HSE06 predicts that Li2AcAlTeSe2S (P1) (remark: doubtful: it includes the strain energy of another functional's geometry) has a formation energy referenced to the Cm phases of Li2AcAlSe3S and Li2AcAlTe3S of 9.132 meV atom⁻¹.

PBEsol gives trigonal CdNa2S2 (P3m1) (remark: doubtful) a ⟨ε∞⟩ of 5.333, a mean κ_lat (T = 300 K) of 1.587 W/m·K, a κph(300 K) perpendicular to the c axis of 1.849 W/m·K, a lattice thermal conductivity κL along c at 300 K of 1.063 W/m·K, an average κL at 300 K (isotopically pure) of 1.595 W/m·K and an orientationally averaged refractive index in the long-wavelength limit of 2.309.

RPA@r2SCAN gives SrMgS4 (I222) an E_f of -1.40 eV per atom.

r2SCAN gives Ru2Ga3 (I4/mmm) a N(E) within ~0.2 eV of EF of 0.383 states/eV per atom, an unscreened plasma energy averaged over polarisation directions of 4.439 eV, an in-plane Drude plasma frequency of 4.814 eV, an intraband plasma energy for polarisation parallel to the c axis of 3.571 eV, a bulk resistivity × MFP, directional mean of 14.16 10⁻¹⁶ Ω m² and a product of resistivity and electron mean free path in the ab plane of 12.24 10⁻¹⁶ Ω m².